Q: What does PBEsol give for monoclinic ordered Hf0.25Zr0.5Ti0.25O2 in C2/m?
A: The hole mass (harmonic mean over directions) is 2.125 m_e.

Task: estimate the PBE+D3(BJ)-ATM result for SnZrO3 in R3m.
Answer: calculated smallest direct gap 2.774 eV

Task: estimate the PBE+U result for triclinic Ge3MnNaO8 in P-1.
Answer: largest spin moment on one atom 3.790 μB

Task: estimate the PBE+U result for orthorhombic Se10Ta3V in Amm2.
Answer: calculated smallest direct gap 0.431 eV

Task: estimate the PBEsol result for CaHfAg2Sn4 in P4/mmm.
Answer: lattice constant a 4.524 Å, lattice constant c 8.555 Å, density 8.622 g/cm³ and mean distance to the nearest neighbour 3.078 Å

Q: What does r2SCAN give for rhombohedral AlCGaO in R3m?
A: The volume is 12.0 Å³/atom.

Task: estimate the LDA result for monoclinic ordered Ga0.5In0.5YN2 in P2/m.
Answer: elastic Debye temperature 461.6 K

Task: estimate the PET-OMAD-S+D3(BJ) (machine-learned potential) result for monoclinic ordered In0.8Ga0.2As0.6Sb0.4 in Cm (+0.8% isotropic strain within the (010) plane).
Answer: volume 28.6 Å³/atom